DFT results

the aqueous conversion of [Pb(CH2N5)2(H2O)3] (roughly square pyramidal, singlet, ligand bound by 2 ring N) to [Pb(CH2N5)(CH3N5)(OH)] (trigonal pyramidal, singlet, ligand bound by 2 ring N, protonated at ring N), balanced by liquid water; ligand, in any protonation state: 5-aminotetrazolate by PBE0-D3(BJ)/SMD//B3LYP-D4 with no outer waters (remark: not checked against measurements) => standard-state Gibbs free energy change (25 °C) -4.1 kJ/mol